HSE06 at r²SCAN's lattice gives a substitutional nitrogen dopant in silicon (charge state 0, C_3v symmetry) an average N–Si bond length (3 bonds of the defect N, 64-site supercell, single k-point) of 1.849 Å.

r2SCAN meta-GGA gives N on C's site next to N on C's site in 4H-SiC (P63mc) (4H polytype, charge 0, Cs symmetry) an average N–Si bond length (3 bonds) for the defect N atom farther from its nearest Si of 1.844 Å, a mean bond length d_N–Si over 3 bonds of the defect N that forms the shortest single N–Si contact of 1.803 Å and a net spin magnetic moment of 0 Bohr magnetons.